{"formula": "W-O bond breaking by H3PO4(aq) in WO3 modeled as a WO2(OH)-OWO2OH cluster", "case": "1 M etchant, 4 more waters treated explicitly, bond from the metal to the incoming group forms first", "xc": "ωB97M-V/SMD//B3LYP-D4", "remark": "this method missed its lab check; includes the metal's uptake of water; the metal may hold too few waters; forms with a further bridge, which can be much lower, were left out", "Gibbs energy of the reactant complex relative to the separated reactants (25 °C) [kJ/mol]": -55.1, "Gibbs energy of the first intermediate relative to the separated reactants (with the bond whole and a new group other than water on the metal, 25 °C) [kJ/mol]": -18.1, "Gibbs energy of the second transition state relative to the separated reactants (H transfer, 25 °C) [kJ/mol]": -3.3, "Gibbs energy of the second intermediate relative to the separated reactants (with the bond whole and a new group other than water on the metal, 25 °C) [kJ/mol]": -47.9, "Gibbs energy of the third transition state relative to the separated reactants (H transfer, 25 °C) [kJ/mol]": -15.6, "Gibbs energy of the third intermediate relative to the separated reactants (with the bond whole and a new group other than water on the metal, 25 °C) [kJ/mol]": -43.1}
{"formula": "the aqueous cleavage of the Zr-O bond of ZrF3-OSi(OH)3 (a cluster model of a silicate of Zr) by HF2⁻", "case": "3 further explicit waters, etchant at 1 mol/L, a path on which the metal first binds the new group", "xc": "ωB97M-V/SMD//B3LYP-D4", "remark": "this method missed its lab check; includes the metal's uptake of water; the metal may hold too few waters; forms with a further bridge, which can be much lower, were left out", "Gibbs energy of the reactant complex relative to the separated reactants (25 °C) [kJ/mol]": -88.9, "Gibbs energy of the first transition state relative to the separated reactants (Zr-F forms and H transfer, 25 °C) [kJ/mol]": -56.3, "Gibbs energy of the first intermediate relative to the separated reactants (with the bond whole and a new group other than water on the metal, 25 °C) [kJ/mol]": -103.4, "Gibbs energy of the second transition state relative to the separated reactants (Zr-F forms and H transfer, 25 °C) [kJ/mol]": -68.3, "Gibbs energy of the second intermediate relative to the separated reactants (with the bond whole and a new group other than water on the metal, 25 °C) [kJ/mol]": -111.2, "Gibbs energy of the third intermediate relative to the separated reactants (with the bond whole and a new group other than water on the metal, 25 °C) [kJ/mol]": -121.6}
{"formula": "Si-O bond breaking by HF2⁻(aq) in SiO2 modeled as a SiF3-OSi(OH)3 cluster", "case": "6 additional explicit H₂O, etchant at 1 mol L⁻¹, associative reaction path", "xc": "ωB97M-V/SMD//B3LYP-D4", "remark": "this method missed its lab check", "Gibbs energy of the reactant complex relative to the separated reactants (25 °C) [kJ/mol]": 9.1, "Gibbs energy of the first transition state relative to the separated reactants (Si-F forms, 25 °C) [kJ/mol]": 18.7, "Gibbs energy of the first intermediate relative to the separated reactants (adduct, 25 °C) [kJ/mol]": -26.6, "Gibbs energy of the second transition state relative to the separated reactants (Si-F forms and H transfer, 25 °C) [kJ/mol]": -6.1, "Gibbs energy of the second intermediate relative to the separated reactants (adduct, 25 °C) [kJ/mol]": -43.4, "Gibbs energy of the third intermediate relative to the separated reactants (adduct, 25 °C) [kJ/mol]": -50.6}
{"formula": "HF2⁻-mediated Hf–O bond cleavage in the Hf(OSiH3)2(OH)-OSiH3 cluster model of hafnium silicate in aqueous solution", "case": "1 M etchant, 3 more waters treated explicitly, bond from the metal to the incoming group forms first", "xc": "PBE0-D3(BJ)/SMD//B3LYP-D4", "remark": "this method missed its lab check; includes the metal's uptake of water; the metal may hold too few waters; forms with a further bridge, which can be much lower, were left out", "Gibbs energy of the reactant complex relative to the separated reactants (25 °C) [kJ/mol]": -37.7, "Gibbs energy of the first transition state relative to the separated reactants (Hf-F forms, 25 °C) [kJ/mol]": 7.6, "Gibbs energy of the first intermediate relative to the separated reactants (with the bond whole and a new group other than water on the metal, 25 °C) [kJ/mol]": -66.1, "Gibbs energy of the second transition state relative to the separated reactants (Hf-F forms, 25 °C) [kJ/mol]": -29.3, "Gibbs energy of the second intermediate relative to the separated reactants (with the bond whole and a new group other than water on the metal, 25 °C) [kJ/mol]": -94.3, "Gibbs energy of the third transition state relative to the separated reactants (H transfer, 25 °C) [kJ/mol]": -71.3}
{"formula": "aqueous acid attack by H3O⁺ on cluster-modeled SiGe (Ge(SiH3)3-OH) with hydrolytic Ge-O bond rupture", "case": "3 additional explicit H₂O, etchant at 1 mol L⁻¹, associative reaction path", "xc": "ωB97M-V/SMD//B3LYP-D4", "remark": "this method missed its lab check", "Gibbs energy of the reactant complex relative to the separated reactants (25 °C) [kJ/mol]": 21.2, "Gibbs energy of the first transition state relative to the separated reactants (Ge-O forms and H transfer, 25 °C) [kJ/mol]": 35.1, "Gibbs energy of the second transition state relative to the separated reactants (Ge-O breaks and H transfer, 25 °C) [kJ/mol]": 31.4, "Gibbs energy of the product complex relative to the separated reactants (25 °C) [kJ/mol]": 19.6}
{"formula": "the aqueous cleavage of the Si-O bond of Si(CH2CH2CF3)(OH)2-OSiH3 (a cluster model of a low-k film or a silane's monolayer) by acid hydrolysis with H3O⁺", "case": "3 further explicit waters, etchant at 1 mol/L, associative path", "xc": "r2SCAN-D4/SMD//B3LYP-D4", "remark": "this method missed its lab check; probably too high, as the hydronium must stay beside the bond", "Gibbs energy of the reactant complex relative to the separated reactants (25 °C) [kJ/mol]": 35.9, "Gibbs energy of the first transition state relative to the separated reactants (Si-O forms and 2 H transfers, 25 °C) [kJ/mol]": 91.4, "Gibbs energy of the intermediate relative to the separated reactants (adduct, 25 °C) [kJ/mol]": 84.5, "Gibbs energy of the second transition state relative to the separated reactants (Si-O breaks and H transfer, 25 °C) [kJ/mol]": 92.0, "Gibbs energy of the product complex relative to the separated reactants (25 °C) [kJ/mol]": 48.6}
{"formula": "Ga-O bond breaking by HF(aq) in Ga2O3 modeled as a Ga(OH)F(H2O)-OGa(OH)2(H2O) cluster", "case": "1 M etchant, 3 more waters treated explicitly, bond from the metal to the incoming group forms first", "xc": "PBE0-D3(BJ)/SMD//B3LYP-D4", "remark": "this method missed its lab check; includes the metal's uptake of water; the metal may hold too few waters; forms with a further bridge, which can be much lower, were left out", "Gibbs energy of the reactant complex relative to the separated reactants (25 °C) [kJ/mol]": -19.9, "Gibbs energy of the first transition state relative to the separated reactants (Ga-F forms and H transfer, 25 °C) [kJ/mol]": 11.7, "Gibbs energy of the product complex relative to the separated reactants (25 °C) [kJ/mol]": -17.7}
{"formula": "HF-induced splitting of the Si–N bond in a water-solvated silicon nitride cluster (Si(NH2)3-NH2)", "case": "2 additional explicit H₂O, etchant at 1 mol L⁻¹, associative reaction path", "xc": "ωB97M-V/C-PCM//B3LYP-D4", "remark": "this method missed its lab check", "Gibbs energy of the reactant complex relative to the separated reactants (25 °C) [kJ/mol]": 12.8, "Gibbs energy of the first transition state relative to the separated reactants (Si-F forms, 25 °C) [kJ/mol]": 18.3, "Gibbs energy of the first intermediate relative to the separated reactants (adduct, 25 °C) [kJ/mol]": -35.7, "Gibbs energy of the second intermediate relative to the separated reactants (adduct, 25 °C) [kJ/mol]": -35.4, "Gibbs energy of the second transition state relative to the separated reactants (Si-N breaks, 25 °C) [kJ/mol]": -24.6, "Gibbs energy of the product complex relative to the separated reactants (25 °C) [kJ/mol]": -85.0}
{"formula": "aqueous cleavage of the Zn-O bond of Zn(OH)(H2O)2-OSn(OH)3 (a cluster model of an oxide of In, Ga, Zn or Sn, such as IGZO or ITO) by F⁻", "case": "1 M etchant, 3 more waters treated explicitly, bond from the metal to the incoming group forms first", "xc": "ωB97M-V/C-PCM//B3LYP-D4", "remark": "this method missed its lab check; includes the metal's uptake of water; the metal may hold too few waters; forms with a further bridge, which can be much lower, were left out", "Gibbs energy of the reactant complex relative to the separated reactants (25 °C) [kJ/mol]": -100.9, "Gibbs energy of the first transition state relative to the separated reactants (Zn-F forms, 25 °C) [kJ/mol]": -86.8}
{"formula": "aqueous oxidation of the Ge-Ge bond of Ge(OH)2-Ge on an edge of a ten-atom cage cut from germanium and capped with H, as on a (100) face (a cluster model of germanium) by HO2⁻", "case": "microsolvated by 3 additional H2O, c(etchant) = 1 mol/L, oxidation in multiple steps", "xc": "PBE0-D3(BJ)/SMD//B3LYP-D4", "remark": "this method missed its lab check", "Gibbs energy of the reactant complex relative to the separated reactants (25 °C) [kJ/mol]": -2.0, "Gibbs energy of the first transition state relative to the separated reactants (Ge-O forms, 25 °C) [kJ/mol]": 40.1, "Gibbs energy of the intermediate relative to the separated reactants (adduct, 25 °C) [kJ/mol]": 19.9, "Gibbs energy of the second transition state relative to the separated reactants (Ge-O forms, Ge-Ge breaks, O-O breaks and H transfer, 25 °C) [kJ/mol]": 54.3, "Gibbs energy of the product complex relative to the separated reactants (25 °C) [kJ/mol]": -343.1}
{"formula": "W-O bond breaking by HF(aq) in WO3 modeled as a WO2(OH)-OWO2OH cluster", "case": "1 further explicit water, 1 mol/L etchant, metal-first pathway (the new group binds the metal first)", "xc": "r2SCAN-D4/SMD//B3LYP-D4", "remark": "this method missed its lab check; includes the metal's uptake of water; the metal may hold too few waters; forms with a further bridge, which can be much lower, were left out", "Gibbs energy of the reactant complex relative to the separated reactants (25 °C) [kJ/mol]": 5.5, "Gibbs energy of the first transition state relative to the separated reactants (W-F forms and H transfer, 25 °C) [kJ/mol]": 7.1, "Gibbs energy of the intermediate relative to the separated reactants (with the bond whole and a new group other than water on the metal, 25 °C) [kJ/mol]": -40.3, "Gibbs energy of the product complex relative to the separated reactants (25 °C) [kJ/mol]": -5.0}
{"formula": "the aqueous cleavage of the Si-C bond of SiF3-CH2Cl (a cluster model of a low-k film, as made or after a plasma) by HF", "case": "3 further explicit waters, etchant at 1 mol/L, associative path", "xc": "ωB97M-V/C-PCM//B3LYP-D4", "remark": "this method missed its lab check", "Gibbs energy of the reactant complex relative to the separated reactants (25 °C) [kJ/mol]": 33.9, "Gibbs energy of the first transition state relative to the separated reactants (Si-F forms, Si-O forms and H transfer, 25 °C) [kJ/mol]": 64.1, "Gibbs energy of the intermediate relative to the separated reactants (adduct, 25 °C) [kJ/mol]": 39.2, "Gibbs energy of the second transition state relative to the separated reactants (Si-C breaks and H transfer, 25 °C) [kJ/mol]": 137.3, "Gibbs energy of the product complex relative to the separated reactants (25 °C) [kJ/mol]": -82.2}
{"formula": "SiF3-CH2OH cluster (modelling a low-k film, as deposited or after a plasma) undergoing Si-C bond cleavage by F⁻ in water", "case": "3 additional explicit H₂O, etchant at 1 mol L⁻¹, associative reaction path", "xc": "LC-ωPBE-D3(BJ)/SMD//B3LYP-D4", "remark": "this method missed its lab check", "Gibbs energy of the reactant complex relative to the separated reactants (25 °C) [kJ/mol]": 32.7, "Gibbs energy of the first intermediate relative to the separated reactants (adduct, 25 °C) [kJ/mol]": -23.1, "Gibbs energy of the second transition state relative to the separated reactants (Si-O forms, 25 °C) [kJ/mol]": 2.3, "Gibbs energy of the second intermediate relative to the separated reactants (adduct, 25 °C) [kJ/mol]": -3.2, "Gibbs energy of the third transition state relative to the separated reactants (Si-C breaks and H transfer, 25 °C) [kJ/mol]": 100.6, "Gibbs energy of the product complex relative to the separated reactants (25 °C) [kJ/mol]": -127.1}
{"formula": "the aqueous cleavage of the Sn-O bond of Sn(CH3)(OH)2-OSn(OH)2CH3 (a cluster model of a tin-oxo resist) by Cl⁻", "case": "3 further explicit waters, etchant at 1 mol/L, a path on which the metal first binds the new group", "xc": "ωB97M-V/SMD//B3LYP-D4", "remark": "this method missed its lab check; includes the metal's uptake of water; the metal may hold too few waters; forms with a further bridge, which can be much lower, were left out", "Gibbs energy of the reactant complex relative to the separated reactants (25 °C) [kJ/mol]": -8.8, "Gibbs energy of the first transition state relative to the separated reactants (Sn-Cl forms, 25 °C) [kJ/mol]": -1.7, "Gibbs energy of the second transition state relative to the separated reactants (Sn-O breaks, 25 °C) [kJ/mol]": -0.8, "Gibbs energy of the product complex relative to the separated reactants (25 °C) [kJ/mol]": -12.3}
{"formula": "aqueous cleavage of the Si-Si bond of Si(OH)3-SiH2PH2 (a cluster model of phosphorus-doped silicon) by F⁻", "case": "3 additional explicit H₂O, etchant at 1 mol L⁻¹, associative reaction path", "xc": "ωB97M-V/SMD//B3LYP-D4", "remark": "this method missed its lab check", "Gibbs energy of the reactant complex relative to the separated reactants (25 °C) [kJ/mol]": 12.2, "Gibbs energy of the first transition state relative to the separated reactants (Si-F forms, 25 °C) [kJ/mol]": 36.2, "Gibbs energy of the intermediate relative to the separated reactants (adduct, 25 °C) [kJ/mol]": 28.3, "Gibbs energy of the second transition state relative to the separated reactants (Si-Si breaks and H transfer, 25 °C) [kJ/mol]": 40.4, "Gibbs energy of the product complex relative to the separated reactants (25 °C) [kJ/mol]": -81.9}
{"formula": "Si-O scission by H3PO4(aq) in SiF3-OHf(OH)3 (Hf silicate cluster)", "case": "3 additional explicit H₂O, etchant at 1 mol L⁻¹, associative reaction path", "xc": "ωB97M-V/C-PCM//B3LYP-D4", "remark": "this method missed its lab check; includes the metal's uptake of water; the metal may hold too few waters; forms with a further bridge, which can be much lower, were left out", "Gibbs energy of the reactant complex relative to the separated reactants (25 °C) [kJ/mol]": -80.3, "Gibbs energy of the first transition state relative to the separated reactants (Si-O forms, 25 °C) [kJ/mol]": -50.1, "Gibbs energy of the first intermediate relative to the separated reactants (adduct, 25 °C) [kJ/mol]": -66.4, "Gibbs energy of the second transition state relative to the separated reactants (H transfer, 25 °C) [kJ/mol]": -30.9, "Gibbs energy of the second intermediate relative to the separated reactants (adduct, 25 °C) [kJ/mol]": -49.9, "Gibbs energy of the third transition state relative to the separated reactants (Si-O breaks, 25 °C) [kJ/mol]": -19.1}
{"formula": "the aqueous cleavage of the Si-Si bond of SiF-Si across the dimer of a nine-atom cage cut from Si(100) and capped with H (a cluster model of silicon) by water", "case": "3 further explicit waters, in pure water, associative path", "xc": "PBE0-D3(BJ)/SMD//B3LYP-D4", "remark": "this method missed its lab check", "Gibbs energy of the reactant complex relative to the separated reactants (25 °C) [kJ/mol]": 20.0, "Gibbs energy of the first transition state relative to the separated reactants (Si-O forms and H transfer, 25 °C) [kJ/mol]": 72.0, "Gibbs energy of the first intermediate relative to the separated reactants (adduct, 25 °C) [kJ/mol]": 58.5, "Gibbs energy of the second transition state relative to the separated reactants (Si-Si breaks, 25 °C) [kJ/mol]": 67.9, "Gibbs energy of the second intermediate relative to the separated reactants (with the bond broken and a new group on the center, 25 °C) [kJ/mol]": 57.4, "Gibbs energy of the third transition state relative to the separated reactants (2 H transfers, 25 °C) [kJ/mol]": 57.1}
{"formula": "attack of the HO2⁻ anion on the Si-N bond of the silicon nitride model cluster Si(NHSiH3)3-NH2 in aqueous solution, cleaving it with the O-O bond of the anion preserved", "case": "3 additional explicit H₂O, etchant at 1 mol L⁻¹, associative reaction path", "xc": "PBE0-D3(BJ)/SMD//B3LYP-D4", "remark": "this method missed its lab check", "Gibbs energy of the reactant complex relative to the separated reactants (25 °C) [kJ/mol]": 10.3, "Gibbs energy of the first transition state relative to the separated reactants (Si-O forms, 25 °C) [kJ/mol]": 41.3, "Gibbs energy of the first intermediate relative to the separated reactants (adduct, 25 °C) [kJ/mol]": 24.7, "Gibbs energy of the second transition state relative to the separated reactants (H transfer, 25 °C) [kJ/mol]": 40.1, "Gibbs energy of the second intermediate relative to the separated reactants (adduct, 25 °C) [kJ/mol]": 15.5, "Gibbs energy of the product complex relative to the separated reactants (25 °C) [kJ/mol]": -24.6}
{"formula": "H3PO4-assisted hydrolysis of the Si–N bond in the silicon nitride cluster model SiF3-NHSi(NH2)3 in aqueous solution", "case": "3 additional explicit H₂O, etchant at 1 mol L⁻¹, associative reaction path", "xc": "ωB97M-V/SMD//B3LYP-D4", "remark": "this method missed its lab check", "Gibbs energy of the reactant complex relative to the separated reactants (25 °C) [kJ/mol]": -3.5, "Gibbs energy of the first transition state relative to the separated reactants (Si-O forms, 25 °C) [kJ/mol]": 11.1, "Gibbs energy of the first intermediate relative to the separated reactants (adduct, 25 °C) [kJ/mol]": -2.2, "Gibbs energy of the second transition state relative to the separated reactants (H transfer, 25 °C) [kJ/mol]": 3.8, "Gibbs energy of the second intermediate relative to the separated reactants (adduct, 25 °C) [kJ/mol]": -43.2, "Gibbs energy of the third transition state relative to the separated reactants (H transfer, 25 °C) [kJ/mol]": -22.3}
{"formula": "Si nitride Si-N bond cleavage by OH⁻ (SiF3-N(SiH3)2 cluster, aqueous phase)", "case": "no added explicit water, 1 mol L⁻¹ etchant, associative reaction path", "xc": "r2SCAN-D4/SMD//B3LYP-D4", "remark": "this method missed its lab check; with so few waters the separated reactants lie too high, so the etchant seems too reactive", "Gibbs energy of the reactant complex relative to the separated reactants (25 °C) [kJ/mol]": 13.7, "Gibbs energy of the intermediate relative to the separated reactants (adduct, 25 °C) [kJ/mol]": -138.8, "Gibbs energy of the second transition state relative to the separated reactants (Si-N breaks and H transfer, 25 °C) [kJ/mol]": -51.9, "Gibbs energy of the product complex relative to the separated reactants (25 °C) [kJ/mol]": -119.5}
{"formula": "the aqueous cleavage of the Si-O bond of SiF3-OSiH3 (a cluster model of SiO2) by water", "case": "4 further explicit waters, in pure water, associative path", "xc": "ωB97M-V/SMD//B3LYP-D4", "remark": "this method missed its lab check", "Gibbs energy of the reactant complex relative to the separated reactants (25 °C) [kJ/mol]": 25.7, "Gibbs energy of the first transition state relative to the separated reactants (Si-O forms, 25 °C) [kJ/mol]": 31.3, "Gibbs energy of the first intermediate relative to the separated reactants (adduct, 25 °C) [kJ/mol]": 12.0, "Gibbs energy of the second intermediate relative to the separated reactants (adduct, 25 °C) [kJ/mol]": 7.2, "Gibbs energy of the third transition state relative to the separated reactants (Si-O breaks and H transfer, 25 °C) [kJ/mol]": 32.4, "Gibbs energy of the product complex relative to the separated reactants (25 °C) [kJ/mol]": 18.3}
{"formula": "aqueous-phase oxidation of GeF3-SnH3 (a cluster representing GeSn) at the Ge-Sn bond by the HO2⁻ ion", "case": "microsolvated by 3 additional H2O, c(etchant) = 1 mol/L, oxidation in multiple steps", "xc": "r2SCAN-D4/SMD//B3LYP-D4", "remark": "this method missed its lab check", "Gibbs energy of the reactant complex relative to the separated reactants (25 °C) [kJ/mol]": 57.9, "Gibbs energy of the first intermediate relative to the separated reactants (adduct, 25 °C) [kJ/mol]": 14.3, "Gibbs energy of the second intermediate relative to the separated reactants (adduct, 25 °C) [kJ/mol]": -30.7, "Gibbs energy of the third transition state relative to the separated reactants (Ge-O breaks, 25 °C) [kJ/mol]": -26.0, "Gibbs energy of the third intermediate relative to the separated reactants (adduct, 25 °C) [kJ/mol]": -41.5, "Gibbs energy of the fourth transition state relative to the separated reactants (Sn-O forms, Ge-Sn breaks and Ge-O breaks, 25 °C) [kJ/mol]": -0.5}
{"formula": "In-O bond cleavage of cluster In(OH)2(H2O)-OIn(OH)2(H2O) (modelling In2O3) by aqueous oxalic acid", "case": "1 M etchant, 3 more waters treated explicitly, bond from the metal to the incoming group forms first", "xc": "ωB97M-V/C-PCM//B3LYP-D4", "remark": "this method missed its lab check; includes the metal's uptake of water; the metal may hold too few waters; forms with a further bridge, which can be much lower, were left out", "Gibbs energy of the reactant complex relative to the separated reactants (25 °C) [kJ/mol]": -105.6, "Gibbs energy of the first transition state relative to the separated reactants (In-O forms, 25 °C) [kJ/mol]": -85.7, "Gibbs energy of the second transition state relative to the separated reactants (In-O forms, 25 °C) [kJ/mol]": -115.5, "Gibbs energy of the second intermediate relative to the separated reactants (with the bond whole and a new group other than water on the metal, 25 °C) [kJ/mol]": -168.5, "Gibbs energy of the third transition state relative to the separated reactants (In-O breaks, 25 °C) [kJ/mol]": -112.2}
{"formula": "aqueous scission of the zirconium–oxygen bond in Zr(OH)2F-OZr(OH)3 (a molecular model for ZrO2) by HF in the presence of H3O⁺", "case": "3 extra explicit H2O, [preassociated etchant] = 1 M, via initial coordination of the entering group to the metal", "xc": "LC-ωPBE-D3(BJ)/SMD//B3LYP-D4", "remark": "this method missed its lab check; includes the metal's uptake of water; the metal may hold too few waters; forms with a further bridge, which can be much lower, were left out", "Gibbs energy of the reactant complex relative to the separated reactants (25 °C) [kJ/mol]": -137.8, "Gibbs energy of the second transition state relative to the separated reactants (2 H transfers, 25 °C) [kJ/mol]": -133.0, "Gibbs energy of the third transition state relative to the separated reactants (Zr-O breaks, 25 °C) [kJ/mol]": -122.9}